{"formula": "Mn3GeN2", "sg": "#194", "xc": "MACE-MPA-0 (machine-learned potential)", "remark": "without LO-TO splitting", "top optical phonon [cm⁻¹]": 318}
{"formula": "B5PBi2Sb2", "sg": "I-4m2", "xc": "PET-OMAD-S (machine-learned potential)", "remark": "without LO-TO splitting", "top optical phonon [cm⁻¹]": 648}
{"formula": "C18H16N2O4", "sg": "#2", "case": "at p = 1.5 GPa", "xc": "r2SCAN+D3(BJ)", "remark": "without LO-TO splitting", "top optical phonon [cm⁻¹]": 3224}
{"formula": "ordered BaS0.2Se0.8", "sg": "#71", "xc": "SevenNet-0 (machine-learned potential)", "remark": "without LO-TO splitting", "top optical phonon [cm⁻¹]": 193}
{"formula": "C18H10Cl2P2O4", "sg": "#14", "xc": "r2SCAN+D3(BJ)", "remark": "without LO-TO splitting", "top optical phonon [cm⁻¹]": 3425}
{"formula": "Au2CdGeS4", "sg": "#121", "xc": "PET-MAD-S 1.6 (machine-learned potential)", "remark": "without LO-TO splitting", "top optical phonon [cm⁻¹]": 336}
{"formula": "TaCo3Al2", "sg": "P4/mmm", "xc": "r²SCAN", "remark": "without LO-TO splitting", "top optical phonon [cm⁻¹]": 396}
{"formula": "Fe5PtCoNi3", "sg": "P4mm", "xc": "PET-OMat-S (machine-learned potential)", "remark": "without LO-TO splitting", "top optical phonon [cm⁻¹]": 275}